{"compound": "In3GaP2Sb2", "space_group": "P1", "system": "Sn substituting for Sb (site 2 of 2), 1 in 8", "method": "r²SCAN", "substitution energy [eV]": 0.81}
{"compound": "MgWPt2", "space_group": "P4/mmm", "system": "Pb substituting for Mg, 1 in 8", "method": "HSE06", "remark": "doubtful", "substitution energy [eV]": 1.89}
{"compound": "silver zinc indium telluride (AgZn2InTe4)", "space_group": "I-42m", "system": "In-site Pb, 1/4 substitution", "method": "MACE-MPA-0 (machine-learned potential)", "substitution energy [eV]": 0.81}
{"compound": "chalcopyrite CuGaS2", "space_group": "I-42d", "system": "Cu-site Al, 1/10 substitution", "method": "AM05", "remark": "doubtful: it includes the strain energy of another functional's geometry", "substitution energy [eV]": 1.75}
{"compound": "Sc6GeSe2S3", "space_group": "C2/m", "system": "Sc-site Zr (site 2 of 2), 1/18 substitution", "method": "SevenNet-l3i5 (machine-learned potential)", "substitution energy [eV]": 0.73}
{"compound": "In3SeF7", "system": "F-site Cl (site 1 of 3) in a sheet, 1/21 substitution", "method": "r2SCAN+rVV10", "remark": "doubtful: it includes the strain energy of another functional's geometry", "substitution energy [eV]": 1.43}
{"compound": "beryllium cadmium telluride (BeCd3Te4)", "space_group": "P-43m", "system": "Cd-site Ga, 1/12 substitution", "method": "LDA", "remark": "doubtful: it includes the strain energy of another functional's geometry", "substitution energy [eV]": 0.90}
{"compound": "TaIrCo4", "space_group": "F-43m", "system": "Rh substituting for Co, 1 in 16", "method": "r²SCAN", "remark": "doubtful", "substitution energy [eV]": 0.37}
{"compound": "hafnium zirconium titanium selenide (Hf2ZrTiSe8)", "system": "Se-site Cl (site 2 of 4) in a sheet, 1/16 substitution", "method": "PBEsol", "substitution energy [eV]": -0.87}
{"compound": "In8P4As3Sb", "space_group": "P3m1", "system": "As-site Se (site 3 of 3), 1/9 substitution", "method": "LDA", "remark": "doubtful: it includes the strain energy of another functional's geometry", "substitution energy [eV]": 0.05}
{"compound": "BaH4O2Br2", "space_group": "C2/c", "system": "O-site S, 1/16 substitution", "method": "r²SCAN", "substitution energy [eV]": 3.23}
{"compound": "L12 NbRu3", "system": "Nb-site La, 1/8 substitution", "method": "HSE06", "remark": "doubtful", "substitution energy [eV]": 2.40}
{"compound": "magnesium boride (MgB7)", "space_group": "C2/m", "system": "Mg-site Sn (12-fold site), 1/8 substitution", "method": "HSE06", "remark": "doubtful: it includes the strain energy of another functional's geometry", "substitution energy [eV]": 6.19}
{"compound": "GaAlPSb", "space_group": "P-4m2", "system": "P-site Si (next to 4 Al), 1/8 substitution", "method": "MACE-MPA-0+D3(BJ) (machine-learned potential)", "substitution energy [eV]": 1.52}
{"compound": "SrMg6Ag2", "space_group": "P4/mmm", "system": "Y substituting for Sr, 1 in 4", "method": "LAK", "remark": "doubtful: it includes the strain energy of another functional's geometry", "substitution energy [eV]": 0.29}
{"compound": "delta-WN", "system": "W-site Zr, 1/18 substitution", "method": "r2SCAN-L", "remark": "doubtful: it includes the strain energy of another functional's geometry", "substitution energy [eV]": -3.67}
{"compound": "calcium zirconium iridium silicide (CaZrIr4Si4)", "space_group": "P4/mmm", "system": "Ir-site Pd, 1/12 substitution", "method": "PET-MAD-S 1.6 (machine-learned potential)", "substitution energy [eV]": 0.68}
{"compound": "GaAl5P3Sb3", "space_group": "Pmm2", "system": "Ge substituting for P (site 2 of 2), 1 in 6", "method": "SevenNet-l3i5+D3(BJ) (machine-learned potential)", "substitution energy [eV]": 1.29}
{"compound": "Bi3SbSeTe5", "space_group": "R3m", "system": "Se-site S, 1/4 substitution", "method": "r2SCAN+D3(BJ)", "substitution energy [eV]": 0.01}
{"compound": "intermetallic Sr6PdNi", "space_group": "P-31c", "system": "Pd-site Ag, 1/4 substitution", "method": "r²SCAN", "substitution energy [eV]": 1.00}
{"compound": "beta-TeO3", "system": "Te-site Rh, 1/8 substitution", "method": "r2SCAN-L", "remark": "doubtful: it includes the strain energy of another functional's geometry", "substitution energy [eV]": 2.40}
{"compound": "mercury zinc telluride (HgZn2Te3)", "space_group": "C2", "system": "Hg-site Ag, 1/4 substitution", "method": "MACE-MPA-0 (machine-learned potential)", "substitution energy [eV]": 0.30}
{"compound": "Sr2TeI2", "space_group": "P-3m1", "system": "Te-site Sb, 1/7 substitution", "method": "r²SCAN", "remark": "doubtful: it includes the strain energy of another functional's geometry", "substitution energy [eV]": 2.83}
{"compound": "wurtz-stannite MgCu2SiSe4", "system": "Cu-site B, 1/8 substitution", "method": "r²SCAN", "substitution energy [eV]": 3.37}